Simulation summary

compound	case	method	remark	result
amorphous multicomponent oxide with In, Ga and Zn cations in a mole ratio of 3:2:1	In atom (with a share of the trapped electrons; neighbours O at 2.21, 2.24, 2.27, 2.37, 2.39 and 2.41 Å; nearest metal In at 2.86 Å; 3.55 Å from the defect) at an O vacancy holding one H (charge -1; as H on metal; the missing O was bonded to 2 In and 1 Zn; nearest metals In at 2.0 Å, Zn at 2.3 Å, In at 2.5 Å, Ga at 2.8 Å and Ga at 3.4 Å)	HSE06 ΔSCF on r2SCAN geometries	not checked against measurements; a learned potential made the glass; it may ionize in a larger cell; metals trap two of the electrons, and in HSE06 such forms are almost never as stable as charge +1; without the cell's charged background, about 0.2 eV higher per unit of positive charge	core-electron binding energy shift ΔCEBE of In 3d from the In mean in the defect-free film -0.14 eV
O-deficient, Dy-doped monoclinic ZrO2 (P21/c), 12.5% of cation sites holding Dy and 3.12% of O sites empty for charge neutrality	zero external stress, random alloy modelled by one Zr28Dy4O62 SQS	r2SCAN+rVV10	-	effective coordination number around Dy 6.6; average length of bonds to Dy 2.290 Å; effective coordination number around Zr 6.5; average length of bonds to Zr 2.136 Å; effective coordination number around O 3.4; average length of bonds to O 2.149 Å
bare Cu(111)	ordered monolayer of the thiol C8H18S (R-SH → RS* + ½ H2, R = octyl), 4.55 molecules per nm², 1 per cell	rev-vdW-DF2	this kind of calculation missed its lab check; without the metal adatoms that real thiolates bind; such changes were mostly too negative	work function change upon coating -1.07 eV
polar orthorhombic (Pca21) Hf0.5Zr0.5O2 with Y on 6.25% of the cation sites and Ta on 6.25% of the cation sites	(001) film at 0% biaxial strain, one quasi-random Hf14Zr14Y2Ta2O64 cell, single domain, axis 1 the long one and 3 along the polarization as counted from fluorite	r2SCAN+rVV10	not checked against measurements	C11 380 GPa; C22 397 GPa; C33 383 GPa; C23 129 GPa; C13 114 GPa; C12 149 GPa
O in place of one Ni atom 0.3 Å below the Ni/Si-terminated NiSi(111) surface	axes b < a < c, O relaxes off the site	BEEF-vdW on rescaled rev-vdW-DF2 geometries	the same calculation in rev-vdW-DF2 missed its lab check on pure metals	ΔE_subst with H2O(g) → O + H2(g) as the O source and ferromagnetic Ni(s) as the Ni sink 0.23 eV
tetragonal (P42/nmc) ZrO2 co-doped with 6.25 at.% La and 6.25 at.% V (cation basis)	zero external stress, random alloy modelled by one Zr28La2V2O64 SQS	DFT (PBEsol)	not checked against measurements	theoretical energy band gap (counting any defect levels) 2.52 eV
reaction MoO(PhEt)* → Mo(PhEt)* + O* on Mo(111)	PhEt: ethylbenzene	harmonic transition-state theory on rev-vdW-DF2	this method missed its lab check on barriers	log₁₀ of the forward rate constant kf (s⁻¹) at 200 °C 4.8; log₁₀ of the forward rate constant kf (s⁻¹) at 300 °C 6.3; log₁₀ of the forward rate constant kf (s⁻¹) at 400 °C 7.4; log10 of the backward rate constant in site⁻¹ s⁻¹ at 300 °C and unit coverages 6.0
oxidation by aqueous H2O2 of the Si-Si bond at a (100)-like SiHF-Si edge site of the H-terminated Si10 cage model of silicon	microsolvated by 3 additional H2O, c(etchant) = 1 mol/L, oxidation in multiple steps	ωB97M-V/SMD//B3LYP-D4	this method missed its lab check	electronic part (gas phase) of the Gibbs activation barrier at 25 °C 23.5 kJ/mol; ΔΔG‡_solv (continuum model, 25 °C) 7.0 kJ/mol; zero-point vibrational energy (ZPVE) contribution to the Gibbs energy of activation at 25 °C -1.2 kJ/mol; thermal enthalpy contribution to the Gibbs free energy of activation at 25 °C -2.7 kJ/mol; entropic component of the activation free energy (−TΔS, 25 °C) 61.3 kJ/mol
HCHO(a) → CH2(a) + O(a) on the Ir(111) facet	-	r2SCAN+rVV10//rev-vdW-DF2	not checked against measurements	reaction energy at infinite separation of the adsorbed species -0.21 eV
amorphous multicomponent oxide with In, Ga and Zn cations in a mole ratio of 5:1:6	O atom (bonded to 4 In at 2.10 to 2.35 Å), melt-quench model no. 4, without defects	DFT (r2SCAN)	such values missed their lab check; a learned potential made the glass	oxygen-17 quadrupolar coupling C_Q 3.28 MHz; quadrupole asymmetry parameter η 0.65
bare TiN(100)	ordered monolayer of the carboxylic acid C7H6O2 (R-COOH → RCOO* + ½ H2, R = phenyl), 4.48 molecules per nm², 2 per cell	optB88-vdW on rev-vdW-DF2 geometries	not checked against measurements; noisy by about 0.05 eV	work function of the bare surface 3.19 eV
gas-phase formation of VH(O)Cl2 and AlH2Cl from VOCl3 and AlH3 via ligand exchange	-	transition-state theory with Eckart tunneling on CCSD(T)//ωB97X-D3(BJ)	not checked against measurements; in ωB97M-V at 300 °C it's limited by collisions, so only an upper bound; overstated, as the saddle lies below the reactants; the pair may be trapped as a complex; its basis overbinds saddles with such heavy atoms, so the barrier is probably too low	common logarithm of the high-pressure limiting rate coefficient in cm³ molecule⁻¹ s⁻¹ at 100 °C -9.4; common logarithm of the high-pressure limiting rate coefficient in cm³ molecule⁻¹ s⁻¹ at 200 °C -9.5; common logarithm of the high-pressure limiting rate coefficient in cm³ molecule⁻¹ s⁻¹ at 300 °C -9.9; common logarithm of the high-pressure limiting rate coefficient in cm³ molecule⁻¹ s⁻¹ at 400 °C -10.3
AlHBr2(ads) → AlHBr(ads) + Br(ads) on Al3Sc(111) with mixed Al/Sc termination	-	harmonic transition-state theory on rev-vdW-DF2	this method missed its lab check on barriers; the saddle has no imaginary mode on a rigid slab; the saddle is mainly another motion than the bond's breaking	log₁₀ of the forward rate constant kf (s⁻¹) at 200 °C 10.9; log₁₀ of the forward rate constant kf (s⁻¹) at 300 °C 11.0; log₁₀ of the forward rate constant kf (s⁻¹) at 400 °C 11.1; log10 of the backward rate constant in site⁻¹ s⁻¹ at 300 °C and unit coverages 9.0; reactive sticking coefficient at 300 °C (log10) 0.0
gaseous BH(NHMe)2	name: bis(methylamino)borane	ωB97M-V without VV10//ωB97X-D3(BJ)	-	dipole moment μ 1.26 D
amorphous multicomponent oxide with In, Ga and Zn cations in a mole ratio of 4:2:3	In atom (with a share of the trapped electrons; neighbours O at 2.18, 2.23, 2.23, 2.24 and 2.41 Å; nearest metal Zn at 2.85 Å; 4.45 Å from the defect) at interstitial H (charge -1; as a hydroxyl; nearest metals Zn at 2.6 Å, In at 2.6 Å, In at 2.7 Å, Ga at 2.8 Å and Ga at 3.1 Å)	LAK ΔSCF on r2SCAN geometries	not checked against measurements; a learned potential made the glass; it may ionize in a larger cell; metals trap two of the electrons, and in HSE06 such forms are almost never as stable as charge +1; without the cell's charged background, about 0.2 eV higher per unit of positive charge	core-electron binding energy shift ΔCEBE of In 3d from the In mean in the defect-free film -0.77 eV
the reaction cyclo[C(CH2CH3)CH2CH2CHCH]* → EtCpH* + H* on Ru(0001)	EtCpH: 1-ethylcyclopentadiene	RPBE//rev-vdW-DF2	not checked against measurements	reaction energy at infinite separation of the adsorbed species -0.34 eV